First-principles data

alpha-Al₂O₃ [R3̄c], Li(Al) defect, charge -1, spin 1/2, about C1 symmetry, nucleus: Al with 6 O at 1.86 to 2.01 Å, 2.01 Å from the atom with the most spin by r²SCAN on HSE06 geometries => ²⁷Al nuclear quadrupole coupling constant (NQCC) 3.50 MHz, atomic spin population (Voronoi partitioning) -0.005 electrons
wurtzite AlN [P63mc], Ge on Al's site next to a vacancy of N, charge -3, spin 1/2, about Cs symmetry, nucleus: Al with 3 N at 1.90 to 1.93 Å and 1 Ge at 2.34 Å, 2.34 Å from the atom with the most spin, mean of 2 alike by HSE06 => ²⁷Al nuclear quadrupole coupling constant (NQCC) -5.24 MHz, quadrupolar asymmetry parameter ηQ 0.83, atomic spin population (Voronoi partitioning) 0.109 electrons, PAW-sphere s spin population of the atom 0.011 electrons, p-projected spin magnetization within the atom's PAW sphere 0.020 electrons, Nd↑ − Nd↓ in the atom's PAW sphere 0.006 electrons